Calculated properties

lithium at the Σ3 (111)[1-10] symmetric tilt grain boundary in fcc copper, one segregated atom for every 0.66 nm² of boundary
functional: r²SCAN
remark: this method missed its lab check
segregation energy from a substitutional site in bulk Cu (negative if bound) (most stable site): -0.01 eV